[ωB97M-V//ωB97X-D3(BJ)] gaseous PtF6, name: platinum hexafluoride: F 2p share of the extra electron's orbital in the relaxed anion = 52 %, Pt 5d share of the extra electron's orbital in the relaxed anion = 46 %, root-mean-square radius of the extra electron's orbital in the relaxed anion = 1.6 Å
[ωB97M-V//ωB97X-D3(BJ)] gaseous BiF4, name: bismuth tetrafluoride: F 2p share of the extra electron's orbital in the relaxed anion = 68 %, Bi 6s share of the extra electron's orbital in the relaxed anion = 21 %, Bi 6p share of the extra electron's orbital in the relaxed anion = 8 %, root-mean-square radius of the extra electron's orbital in the relaxed anion = 2.1 Å
[ωB97M-V//ωB97X-D3(BJ)] gaseous TeF5, name: tellurium pentafluoride: F 2p share of the extra electron's orbital in the relaxed anion = 57 %, Te 5s share of the extra electron's orbital in the relaxed anion = 23 %, Te 5p share of the extra electron's orbital in the relaxed anion = 17 %, root-mean-square radius of the extra electron's orbital in the relaxed anion = 1.9 Å
[ωB97M-V//ωB97X-D3(BJ)] gaseous SOF4, name: thionyl tetrafluoride: F 2p share of the extra electron's orbital in the relaxed anion = 53 %, S 3s share of the extra electron's orbital in the relaxed anion = 22 %, S 3p share of the extra electron's orbital in the relaxed anion = 19 %, root-mean-square radius of the extra electron's orbital in the relaxed anion = 1.6 Å